r2SCAN meta-GGA gives SrPtCu4 (P-6m2) a shear modulus μ of 43.0 GPa, a Young's modulus of 114 GPa, a Poisson's ratio ν of 0.33, a density of 9.15 g/cm³, a bulk modulus of 108 GPa and a universal elastic anisotropy (A<sub>U</sub>) of 0.21.
r2SCAN meta-GGA gives γ-TiCu (P4/nmm) an absorption cross section per unit volume of a small sphere in water from 400 to 700 nm of 14 μm²/μm³ and an absorption cross section per unit volume of a small sphere in water from 700 to 1350 nm of 3.5 μm²/μm³.